Simulation summary

| formula | space group | system | method | remark | ΔE_sub [eV] |
|---|---|---|---|---|---|
| KNaNb2O6 | Pm | Sr substituting for K, 1 in 4 | PET-OMAD-S (machine-learned potential) | - | -2.37 |
| Ag₃Cu₂NiSn₂ | P4̄m2 | Au_Ni, 1 of 4 replaced | HSE | doubtful: it includes the strain energy of another functional's geometry | -0.27 |